Task: estimate the PBEsol result for LaAl2SiSn (P3m1).
Answer: DOS within ~0.2 eV of EF 0.399 states/eV per atom, Voigt–Reuss–Hill shear modulus 26.38 GPa, Young's modulus (Voigt–Reuss–Hill average) 69.95 GPa, elastic stiffness c11 101.3 GPa, elastic stiffness c12 42.17 GPa and elastic stiffness c13 53.20 GPa

Q: What does LDA give for NiPtRu₂ (#99)?
A: The DOS within ~0.2 eV of EF is 1.218 states/eV per atom and the avg. Fermi velocity vF is 3.774 10⁵ m/s.

Task: estimate the HSE06 result for Al₂CuNiRu (#107) (+2.4% uniaxial strain along [110], other dimensions held).
Answer: DOS within ~0.2 eV of EF 0.282 states/eV per atom

Task: estimate the PBEsol result for ZnPt₄Ag₃ (#139) (on the lattice of Mg3Pt4Zn).
Answer: DOS within ~0.2 eV of EF 0.504 states/eV per atom